First-principles data

- interface of In0.125Ga0.875As0.8125P0.1875 with In0.375Ga0.625As0.125P0.875, coherently strained to (001)-oriented GaAs: HSE06+SOC electron barrier from In0.125Ga0.875As0.8125P0.1875 into In0.375Ga0.625As0.125P0.875 0.194 eV, hole barrier from In0.125Ga0.875As0.8125P0.1875 into In0.375Ga0.625As0.125P0.875 0.332 eV, theoretical Eg(In0.125Ga0.875As0.8125P0.1875) 1.30 eV, theoretical Eg(In0.375Ga0.625As0.125P0.875) 1.83 eV
- interface of Ge with GaSb0.3125As0.6875, coherently strained to (110)-oriented GaAs0.75Sb0.25: HSE06+SOC (remark: this method failed a lab check: barrier for electrons) electron barrier from Ge into GaSb0.3125As0.6875 0.229 eV